Q: What does ωB97M-V/C-PCM//B3LYP-D4 give for F⁻-mediated splitting of Ge(OH)F2-OGe(OH)3 (GeO2 model cluster) at its Ge–O bond under aqueous conditions (1 M etchant, 3 more waters treated explicitly, associative channel) (remark: this method missed its lab check; in ωB97M-V/SMD it lies below a neighboring minimum, so is no barrier from that side)?
A: The Gibbs energy of the first transition state relative to the separated reactants (Ge-F forms, 25 °C) is -11.5 kJ/mol.

Task: estimate the LDA on r2SCAN+rVV10 geometries result for N(O) substitutional point defect at the 180° domain wall with (100) wall plane in FE orthorhombic Pca2_1 Hf0.5Zr0.5O2 (with the tetragonal pattern reversed and the polar layers in register, cations ordered in planes that alternate along c, charge -1, defect at (0.25, 0.25, 0.25) of the non-polar parent's cell, 4-fold O site, one defect per 51 Å² of wall) (remark: not checked against measurements; uncorrected for its images' field, which can attract the wall).
Answer: size of its energy difference between the two domains 0.005 eV

Q: What does r²SCAN give for a Ga atom (bonded to 4 O; 3.52 Å from the defect) at interstitial H (charge +1; as a hydroxyl; nearest metals Zn at 2.5 Å, Ga at 2.5 Å, In at 2.6 Å, In at 3.4 Å and In at 3.4 Å) in a-InGaZnO4 (remark: such values missed their lab check; a learned potential made the glass)?
A: The quadrupole coupling C_Q of ⁷¹Ga is -11.5 MHz and the field-gradient asymmetry η is 0.42.

Q: What does HSE06 on r2SCAN+rVV10 geometries give for Ce-doped antipolar orthorhombic Pbca Hf0.5Zr0.5O2 with 18.8% of the cation sites occupied by Ce (fully relaxed, single Hf13Zr13Ce6O64 SQS) (remark: not checked against measurements)?
A: The calculated band gap (counting any defect levels) is 3.89 eV.

Task: estimate the r2SCAN+rVV10 result for SiHMe3 adsorbed on TiN(111), with a full layer of NH in the places of the next N (molecularly adsorbed at 1.08 per nm²) (remark: an idealized termination).
Answer: shortest nonbonded distance from adsorbate H to surface H 2.11 Å

Q: What does ωB97X-D3(BJ) give for gaseous SnHBr⁺ (doublet, cation of: bromohydridotin)?
A: The Sn-H distance is 1.742 Å, the Sn-Br distance is 2.377 Å and the Br-Sn-H angle is 116 degrees.

Q: What does ωB97M-V//ωB97X-D3(BJ) give for the gas-phase dissociation MoCl2(PMe3)⁺ → MoCl(PMe3) + Cl⁺ (remark: not checked against measurements)?
A: The dissociation energy at 0 K is 10.21 eV.

Task: estimate the r2SCAN on r2SCAN+rVV10 geometries result for a surface Mo atom (bonded to 10 Mo, and to 2 C of the adsorbate; 0.2 Å above the adsorbate-free surface's top heavy atom; one of 2 alike) beside intact adsorbed MgCp2 on bare Mo(110) (coverage 0.89 per nm²) (remark: partly dissociated, with a bond stretched by over 18%).
Answer: Bader charge of Mo (ground state) 0.27 e and Bader charge of Mo (with the core hole, counting its charge) -0.18 e

Task: estimate the r2SCAN+rVV10 result for polar o-ZrO2 with 12.5% of the cations replaced by Ga and 3.12% of the O sites left vacant as compensation ((001) film, ε_xx = ε_yy = 0%, single SQS cell (Zr28Ga4O62)) (remark: the polar phase is strongly distorted).
Answer: mean Born effective charge of Ga 3.44 e, mean Born effective charge of Zr 5.29 e and mean Born effective charge of O -2.61 e

Q: What does r²SCAN give for Y_Hf in ferroelectric orthorhombic HfO2 (spin state with total moment 2 μB for defect charge +1 and 1 μB for defect charge 0) (remark: the same atoms are lower as another defect; one charge would lose its carrier to a band; from an extrapolated curve; such values missed their lab check)?
A: The relaxation energy (charge +1, from the geometry of charge 0) is 0.58 eV and the Huang Rhys factor (charge +1, from the geometry of charge 0) is 18.

Q: What does r2SCAN-D4//ωB97X-D3(BJ) give for the gas-phase dissociation ZrCpH → ZrH + Cp (remark: not checked against measurements; a ground state's spin is unsure)?
A: The bond dissociation energy at 0 K is 4.46 eV.

Q: What does ωB97M-V//ωB97X-D3(BJ) give for the addition reaction WO2Cl2 + HI → WO(OH)Cl2I in the gas phase (remark: not checked against measurements)?
A: The reaction enthalpy at 298 K is -26.8 kJ/mol, the Gibbs energy of reaction at 100 °C and 1 bar is 23.7 kJ/mol, the Gibbs energy of reaction at 200 °C and 1 bar is 37.6 kJ/mol, the Gibbs energy of reaction at 300 °C and 1 bar is 51.3 kJ/mol and the Gibbs energy of reaction at 400 °C and 1 bar is 64.9 kJ/mol.

Q: What does r2SCAN+rVV10//rev-vdW-DF2 give for the reaction C2* → 2 C* on Ni/Si-terminated NiSi(010) (axes b < a < c) (remark: the same calculation in rev-vdW-DF2 missed its lab check; the surface itself rearranges)?
A: The activation barrier from the adsorbed reactant is 1.51 eV.

Task: estimate the r²SCAN result for N on O's site in amorphous In-Ga oxide (In:Ga = 1:2) (at an O site originally bonded to Ga at 1.93 Å, Ga at 1.95 Å, Ga at 1.97 Å, In at 2.15 Å) (remark: a learned potential made the glass; not checked against measurements, and a related check on crystals missed; a single hole may be bound too weakly; one site in one model; may include the glass's own relaxation; includes a lasting rearrangement of the glass).
Answer: transition level below conduction band (+1/0) 0.78 eV, transition level below conduction band (0/-1) 0.36 eV, transition level above valence band (+1/0) 1.09 eV and transition level above valence band (0/-1) 1.50 eV

Q: What does vdW-DF2 give for acetic acid vapor adsorbed on unpassivated Ta(110) (coverage 0.81 per nm², reacted: split into C2H3O (on Ta) and OH (on Ta), 1 C-O bond opened) (remark: the same calculation in r2SCAN+rVV10 missed its lab check; other products may be lower)?
A: The reactive adsorption energy from the gas (negative if exothermic) is -3.61 eV.

Task: estimate the RPBE + a wind-force scattering model result for a single Si self-diffusion hop by the vacancy mechanism in PtSi (Pnma) (migration path of 3.41 Å, initial-to-final site vector (-0.5, 0, 0.33) in crystal coordinates) (remark: the same calculation in r2SCAN missed its lab check; the crystal distorts easily, so it may depend on the cell; its sign is often wrong in transition metals).
Answer: electron-wind coefficient K, the wind's effective charge times the resistivity (negative if pushed along the electron flow) (current along the jump) -41 μΩ cm